Ti4Fe3Pd (space group P4/mmm)
functional: DFT-LDA
density of states within about 0.4 eV of the Fermi energy: 0.962 states/eV per atom
spin polarization near the Fermi level: 13.52 %
highest spin magnetic moment among all atomic sites: 0.545 μB

Sr5PtAg2 (space group P-1), Co substituting for Pt, 1 in 4
functional: DFT (PBEsol)
density of states within about 0.4 eV of the Fermi energy: 0.695 states/eV per atom

monoclinic As$_4$Ga$_2$Sr$_3$ (space group #12)
functional: DFT (PBEsol)
density of states within about 0.4 eV of the Fermi energy: 0.125 states/eV per atom

tetragonal Ba$_3$O$_6$Ti$_2$ (space group #139)
functional: LDA+U
density of states within about 0.4 eV of the Fermi energy: 0.360 states/eV per atom

tetragonal CoIrLaP$_2$ (space group #119)
functional: DFT (PBEsol)
density of states within about 0.4 eV of the Fermi energy: 0.651 states/eV per atom

trigonal Ba$_2$Mg$_6$Sn$_3$ (space group #157), Cd on the Mg site (CdMg) (7-fold site), 1 of 18 replaced
functional: DFT (PBEsol)
density of states within about 0.4 eV of the Fermi energy: 0.374 states/eV per atom

rhombohedral CoGa$_2$Sc$_4$Zn (space group #166)
functional: r2SCAN+rVV10
density of states within about 0.4 eV of the Fermi energy: 0.446 states/eV per atom
spin polarization near the Fermi level: 1.69 %
highest spin magnetic moment among all atomic sites: 1.664 μB

orthorhombic Al$_6$Hf$_3$Nb$_3$Pd$_4$ (space group #38)
functional: r2SCAN meta-GGA
density of states within about 0.4 eV of the Fermi energy: 0.536 states/eV per atom
ΔE$_{mix}$ vs. P$\bar{6}$2m Hf$_3$Pd$_2$Al$_3$ and P$\bar{6}$2m Nb$_3$Pd$_2$Al$_3$: 16.30 meV atom⁻¹

tetragonal AgPt$_2$Se$_4$ (space group #141), Ir on the Pt site (IrPt), 1 of 8 replaced
functional: HISS
density of states within about 0.4 eV of the Fermi energy: 0.372 states/eV per atom

monoclinic IrO$_5$Ti$_2$ (space group #12), neutral Ti monovacancy (VTi) (site 2 of 2), 48 atoms per supercell
functional: BEEF-vdW
density of states within about 0.4 eV of the Fermi energy: 0.373 states/eV per atom
spin polarization near the Fermi level: 35.71 %
net spin magnetisation per cell: 1.998 μB
highest spin magnetic moment among all atomic sites: 0.415 μB

rhombohedral C$_3$NbTaW$_2$ (space group #160), neutral W on the Nb site (WNb), 28 atoms per supercell
functional: r2SCAN+SOC
density of states within about 0.4 eV of the Fermi energy: 0.441 states/eV per atom

tetragonal Pd$_9$Sb$_2$Ta (space group #123), neutral Ta on the Sb site (TaSb), 24 atoms per supercell
functional: DFT (PBEsol)
density of states within about 0.4 eV of the Fermi energy: 0.574 states/eV per atom

orthorhombic AlAs$_3$In$_5$Sb$_3$ (space group #38), Sn on the As site (SnAs) (next to 6 In), 1 of 12 replaced
functional: r2SCAN meta-GGA
remark: doubtful: this method may have relaxed the cell to another structure than the given one
density of states within about 0.4 eV of the Fermi energy: 0.358 states/eV per atom

hexagonal Se$_5$TeZr$_6$ (space group #189)
functional: BEEF-vdW
density of states within about 0.4 eV of the Fermi energy: 0.430 states/eV per atom
ΔE$_{mix}$ vs. P63/mmc ZrTe and P63/mmc ZrSe: 21.04 meV atom⁻¹

D022 Al$_3$Ti, Ag on the Ti site (AgTi), 1 of 16 replaced
functional: HSE12s
density of states within about 0.4 eV of the Fermi energy: 0.338 states/eV per atom

PdSnSe3, Bi substituting for Se (next to 3 Pd) in a sheet, 1 in 12
functional: TM
remark: doubtful: the average over energy may be far from the value at the Fermi level itself, and can even change the other way
density of states within about 0.4 eV of the Fermi energy: 0.337 states/eV per atom